compound; space group; case; theory; remark; result
bare Mo(110); -; C atom (bonded to 3 H and O) of intact adsorbed Hf(MeCp)2Me(OMe), coverage 0.65 per nm²; RPBE ΔSCF on r2SCAN+rVV10 geometries; "not checked against measurements; partly dissociated, with a bond stretched by over 18%; at best metastable, as a reacted form is lower"; core-level C 1s binding-energy shift (relative to C bonded to 3 H and O in gaseous Hf(MeCp)2Me(OMe), after adding the adsorbate-free surface's work function) -0.78 eV
rutile SnO2(110) hydroxylated to 4.7 terminal OH and 4.7 bridging OH per nm²; -; "C atom (in C2F3O2; bonded to 3 F and C) of the adsorbed product of the step OH* + CF3COOH → O2CCF3* + H2O, adsorbate coverage of 0.78 per nm²"; PBEsol ΔSCF on r2SCAN+rVV10 geometries; "not checked against measurements; the product may have lower forms"; C 1s core-level shift (CLS) from the line of C with bonds to 3 F and to C in gas-phase CF3COOH -1.97 eV
NH2/NH-terminated β-Si3N4(0001) with 6.0 NH2 nm⁻² and 6.0 NH nm⁻²; -; "C atom (in C2H7NSi; bonded to 3 H and N; one of 2 alike) of the adsorbed product of the step N-SiH(NMe2)2* + H → N-SiH(NMe2)* + HNMe2 (earlier: SiH(NMe2)3 binds at N-H and loses NMe2 as HNMe2), adsorbate coverage of 0.67 per nm²"; r2SCAN ΔSCF on r2SCAN+rVV10 geometries; "not checked against measurements; the product may have lower forms"; "C 1s XPS chemical shift vs. gas-phase SiH[N(CH3)2]3 (C bonded to 3 H and N) -1.06 eV; ΔBE_initial(C 1s) vs. C bonded to 3 H and N in SiH(NMe2)3(g) -0.11 eV; screening part of the carbon 1s chemical shift, ref. C bound to 3 H and N in gaseous 3DMAS -0.95 eV"
OH-terminated m-ZrO2(-111) (4.5 bridging OH nm⁻²); -; "C atom (bonded to 2 H, C and Al; C-C 1.54 Å, C-Al 1.98 Å) of intact adsorbed AlEt3, adsorbate coverage of 0.75 per nm²"; HSE06 ΔSCF on r2SCAN+rVV10 geometries; "not checked against measurements; a bond of the surface opens"; C 1s core-level shift vs. C bonded to 2 H, C and Al in gas-phase Al(C2H5)3 -1.76 eV
hydroxylated monoclinic HfO2(-111) surface (2.3 terminal OH/nm², 2.3 bridging OH/nm²); -; C atom (bonded to N and 3 C) of intact adsorbed tBuNH2, adsorbate coverage of 0.76 per nm²; PBEsol ΔSCF on r2SCAN+rVV10 geometries; not checked against measurements; core-level C 1s binding-energy shift (relative to C bonded to N and 3 C in gaseous tBuNH2) -0.27 eV
4H-SiC; P63mc, no. 186; Si_C–O_i pair, 4H polytype, charge -2, on the C site with 4 Si at 1.88 to 1.90 Å, atom: C with 4 Si at 1.80 to 1.95 Å and 1 O at 2.33 Å, 2.3 Å from the defect; r2SCAN ΔSCF; such values missed their lab check; "C 1s binding energy shift with respect to the corresponding site in the pristine bulk -1.51 eV; C 1s core-level shift with respect to the site-averaged pristine bulk value -1.49 eV; initial-state component of the carbon 1s XPS chemical shift, referenced to the same crystallographic site in the defect-free host -1.46 eV; final-state relaxation contribution to the C 1s BE shift from the perfect-lattice value at the same site -0.05 eV"
clean Co(0001) surface; -; "C atom (bonded to H, 2 C and Co; one of 2 alike) of intact adsorbed CoCp2, adsorbate coverage of 1.19 per nm²"; PBEsol ΔSCF on r2SCAN+rVV10 geometries; "not checked against measurements; partly dissociated, with a bond stretched by over 18%; at best metastable, as a reacted form is lower"; work-function-corrected C 1s binding energy shift vs. C with 4 bonded H neighbours in CH4 vapour (Φ of the adsorbate-free surface added) -1.60 eV
clean W(110) surface; -; C atom (bonded to H and 2 C, and to 3 W of the surface) of intact adsorbed Pt(MeCp)Me3, adsorbate coverage of 0.88 per nm²; PBEsol ΔSCF on r2SCAN+rVV10 geometries; "not checked against measurements; partly dissociated, with a bond stretched by over 18%; at best metastable, as a reacted form is lower"; core-level C 1s binding-energy shift (relative to C bonded to H, 2 C and Pt in gaseous Pt(MeCp)Me3, 1.41, 1.43 and 2.33 Å from its heavy neighbours, after adding the adsorbate-free surface's work function) -0.76 eV
bare TiN(100) surface; -; "C atom (in C3H10NSi; bonded to 3 H and Si; one of 3 alike) of the adsorbed product of the step SiMe3(NHSiMe3) → SiMe3* + NHSiMe3*, adsorbate coverage of 0.86 per nm²"; RPBE ΔSCF on r2SCAN+rVV10 geometries; "not checked against measurements; the program warned about the relaxation's electronic state; the product may have lower forms; the hole is probably overscreened in this small cell; a charge-transfer final state, so the main line may lie higher"; core-level C 1s binding-energy shift (relative to C bonded to 3 H and Si in gaseous SiMe3(NHSiMe3), after adding the adsorbate-free surface's work function) -1.55 eV
bare Si(100) p(2×2) surface with tilted dimers; -; "C atom (in C8H21N2Si; bonded to N and 3 C; C-N 1.48 Å, C-C 1.53 Å) of reacted SiH2(NHtBu)2 (split into C8H21N2Si (on Si) and H (on Si)), adsorbate coverage of 0.42 per nm²"; PBEsol ΔSCF on r2SCAN+rVV10 geometries; "not checked against measurements; other products may be lower"; core-level C 1s binding-energy shift (relative to C bonded to N and 3 C in gaseous SiH2(NHtBu)2) 0.07 eV
α-cristobalite SiO2(101) surface with 4.9 single silanol groups per nm²; -; "C atom (in C9H24N3Zr; bonded to 3 H and N; 3.9 Å above the adsorbate-free surface's top heavy atom; one of 2 alike) of the adsorbed product of the step O-H* + Zr(NEtMe)4 → O-Zr(NEtMe)3* + HNEtMe, adsorbate coverage of 0.61 per nm²"; r2SCAN ΔSCF on r2SCAN+rVV10 geometries; "not checked against measurements; the product may have lower forms"; "C 1s CLS relative to gas-phase Zr(NEtMe)4 reference (C bonded to 3 H and N, mean over 4 atoms) -0.11 eV; initial-state part of the C 1s shift (relative to C bonded to 3 H and N in gaseous Zr(NEtMe)4, a mean over 4 such atoms) 0.31 eV; final-state (screening) part of the C 1s shift (relative to C bonded to 3 H and N in gaseous Zr(NEtMe)4, a mean over 4 such atoms) -0.42 eV"
bare cubic TaN(100), distorted; -; "C atom (bonded to H and 2 C, and to Ta of the surface; C-C 1.45 to 1.46 Å, C-surface Ta 2.36 Å; one of 2 alike) of intact adsorbed CoCp2, coverage 0.65 per nm²"; PBEsol ΔSCF on r2SCAN+rVV10 geometries; "not checked against measurements; the thin slab distorts; the surface is metastable, as it has a lower form; partly dissociated, with a bond stretched by over 18%; the slab is probably too thin, so it may be 0.4 eV off"; work-function-corrected C 1s binding energy shift vs. C with 4 bonded H neighbours in CH4 vapour (Φ of the adsorbate-free surface added) -3.22 eV
hydroxylated α-Al2O3(0001), with 15.3 bridging OH per nm²; -; "C atom (in a molecule with no bond to the surface; bonded to 2 H and 2 C; one of 2 alike) of intact adsorbed (benzene)(1,3-cyclohexadiene)ruthenium, coverage 0.73 per nm²"; r2SCAN ΔSCF on r2SCAN+rVV10 geometries; not checked against measurements; "core-level C 1s binding-energy shift (relative to C bonded to 2 H and 2 C in gaseous Ru(C6H6)(chd)) -0.71 eV; initial-state part of the C 1s shift (relative to C bonded to 2 H and 2 C in gaseous Ru(C6H6)(chd)) -0.15 eV; final-state (screening) part of the C 1s shift (relative to C bonded to 2 H and 2 C in gaseous Ru(C6H6)(chd)) -0.56 eV"
clean Ir(111) surface; -; "C atom (bonded to 3 H and N; one of 10 alike) of intact adsorbed Ta(NMe2)5, adsorbate coverage of 0.98 per nm²"; r2SCAN ΔSCF on r2SCAN+rVV10 geometries; "not checked against measurements; partly dissociated, with a bond stretched by over 18%; the hole is probably overscreened in this small cell; a charge-transfer final state, so the main line may lie higher"; C 1s XPS chemical shift vs. C bonded to 3 H and N in gas-phase Ta[N(CH3)2]5 (adsorbate-free surface work function added) 0.51 eV
bare NiAl(110) surface; -; C atom (bonded to 2 H, N and C) of intact adsorbed EtNH2, adsorbate coverage of 1.08 per nm²; RPBE ΔSCF on r2SCAN+rVV10 geometries; "not checked against measurements; the hole is probably overscreened in this small cell"; core-level C 1s binding-energy shift (relative to C bonded to 2 H, N and C in gaseous EtNH2, after adding the adsorbate-free surface's work function) -0.55 eV
bare Ge(100), with buckled dimers (p(2×2)); -; C atom (bonded to H and 2 C) of intact adsorbed hexafluoroacetylacetone (enol), coverage 0.78 per nm²; r2SCAN ΔSCF on r2SCAN+rVV10 geometries; not checked against measurements; "C 1s core-level shift (CLS) referenced to C bonded to H and 2 C atoms in gas-phase hexafluoroacetylacetone (Hhfac) -2.48 eV; initial-state part of the C 1s shift (relative to C bonded to H and 2 C in gaseous Hhfac) -0.43 eV; final-state (screening) part of the C 1s shift (relative to C bonded to H and 2 C in gaseous Hhfac) -2.05 eV"
bare GaN(10-10) surface; -; C atom (bonded to H and 2 C, and to Ga of the surface) of intact adsorbed acetylacetone (enol), adsorbate coverage of 1.01 per nm²; PBEsol ΔSCF on r2SCAN+rVV10 geometries; "not checked against measurements; at best metastable, as a reacted form is lower"; C 1s core-level shift with respect to the C bound to H and 2 C atoms in gaseous Hacac -0.87 eV
SiO2 on polar 4H-SiC surfaces; -; "C atom (bonded to 3 C at 1.52 to 1.56 Å; 0.5 Å from the defect's centre; 5.7 Å into the 4H-SiC from the interface at the Si face (0001) of 4H-SiC) at a Si vacancy (charge +1; spin moment 1 μB; 5.8 Å into the 4H-SiC from the interface at the Si face (0001) of 4H-SiC) in a stack"; r2SCAN ΔSCF on HSE06 geometries; "atoms' shifts narrowly missed their lab check; one small model of the interface; the mean of any spin-split line; atoms move off their sites"; C 1s XPS peak shift toward higher binding energy relative to the mean line inside defect-free 4H-SiC 2.38 eV
clean Cu(111) surface; -; "C atom (bonded to 2 H, N and C; one of 2 alike) of intact adsorbed HNEt2, adsorbate coverage of 1.14 per nm²"; r2SCAN ΔSCF on r2SCAN+rVV10 geometries; "not checked against measurements; the hole is probably overscreened in this small cell"; "core-level C 1s binding-energy shift (relative to C bonded to 2 H, N and C in gaseous HNEt2, after adding the adsorbate-free surface's work function) -0.59 eV; final-state (screening) part of the C 1s shift (relative to C bonded to 2 H, N and C in gaseous HNEt2, after adding the adsorbate-free surface's work function) -2.21 eV"
clean NiSi(010) (Pnma setting, b the shortest axis); -; "C atom (bonded to 3 H and N; one of 8 alike) of intact adsorbed Hf(NMe2)4, adsorbate coverage of 0.44 per nm²"; RPBE ΔSCF on r2SCAN+rVV10 geometries; "not checked against measurements; the thin slab distorts; the surface is metastable, as it has a lower form; partly dissociated, with a bond stretched by over 18%; a charge-transfer final state, so the main line may lie higher"; core-level C 1s binding-energy shift (relative to C bonded to 3 H and N in gaseous Hf(NMe2)4, a mean over 8 such atoms, after adding the adsorbate-free surface's work function) -0.26 eV
bare diamond(100), with symmetric dimers (2×1); -; C atom (bonded to 2 O and C, and to C of the surface) of intact adsorbed acetic acid, coverage 0.99 per nm²; HSE06 ΔSCF on r2SCAN+rVV10 geometries; "not checked against measurements; a lower magnetic state wasn't used; at best metastable, as a reacted form is lower"; C 1s core-level shift (CLS) from the line of C with bonds to 2 O and to C in gas-phase AcOH -2.35 eV
hydroxylated wurtzite ZnO(10-10) with 3.0 terminal OH, 3.0 bridging OH and 3.0 H2O per nm²; -; "C atom (in C9H24HfN3; bonded to 3 H and N; 1.7 Å above the adsorbate-free surface's top heavy atom; one of 2 alike) of the adsorbed product of the step O-H* + Hf(NEtMe)4 → O-Hf(NEtMe)3* + HNEtMe, adsorbate coverage of 0.75 per nm²"; r2SCAN ΔSCF on r2SCAN+rVV10 geometries; "not checked against measurements; the product may have lower forms"; "core-level C 1s binding-energy shift relative to C bonded to 3 H and N in gaseous Hf(NEtMe)4, a mean over 4 such atoms -1.24 eV; initial-state C 1s binding energy shift vs. C bonded to 3 H and N in gas-phase Hf(NEtMe)4, mean of 4 such atoms -0.29 eV; final-state part of the C 1s binding-energy shift vs. the mean of 4 C atoms bonded to 3 H and N in gas-phase Hf(NEtMe)4 -0.95 eV"
clean bixbyite In2O3(111) surface; -; C atom (bonded to 2 O and C, and to O of the surface) of intact adsorbed acetic acid, adsorbate coverage of 0.56 per nm²; HSE06 ΔSCF on r2SCAN+rVV10 geometries; "not checked against measurements; at best metastable, as a reacted form is lower"; C 1s core-level shift (CLS) from the line of C with bonds to 2 O and to C in gas-phase AcOH -2.15 eV
bare AlN(10-10) surface; -; "C atom (in C2H5; bonded to 2 H and C, and to Al of the surface) of reacted AlEt3 (split into C4H10Al (on Al and N) and C2H5 (on Al)), adsorbate coverage of 1.08 per nm²"; PBEsol ΔSCF on r2SCAN+rVV10 geometries; "not checked against measurements; other products may be lower"; C 1s core-level shift vs. C bonded to 2 H, C and Al in gas-phase Al(C2H5)3 -1.09 eV
Pt(111) surface with a 1/4 ML (2×2) oxygen overlayer in fcc hollow sites; -; "C atom (in C5H5; bonded to H and 2 C, and to Pt of the surface; one of 3 alike) of the adsorbed product of the step RuCp2 → Ru(C5H5)* + C5H5*, adsorbate coverage of 0.94 per nm²"; r2SCAN ΔSCF on r2SCAN+rVV10 geometries; "not checked against measurements; the program warned about the relaxation's electronic state; the product may have lower forms"; "EB(C 1s) + Φ(adsorbate-free surface) − EB(C 1s, C bonded to H, 2 C and Ru in RuCp2 gas) -0.51 eV; initial-state part of the C 1s shift (relative to C bonded to H, 2 C and Ru in gaseous RuCp2, after adding the adsorbate-free surface's work function) 2.06 eV; final-state (screening) part of the C 1s shift (relative to C bonded to H, 2 C and Ru in gaseous RuCp2, after adding the adsorbate-free surface's work function) -2.57 eV"